HSE06 predicts that orthorhombic ordered In₀.₅Ga₀.₅P₀.₅Sb₀.₅ in Pmm2 has a computed band gap of 0.34 eV. Experimentally, Si0.5Ge0.5 (alloy, amorphous) has an optical gap of 1.43 eV (film, hydrogenated a-Si,Ge:H, about 50 at.% Ge, magnetron sputtered, Tauc plot). HSE06 gives zinc-blende Si₀.₅Ge₀.₅ (+0.5% biaxial strain in the (111) plane) a computed band gap of 1.11 eV.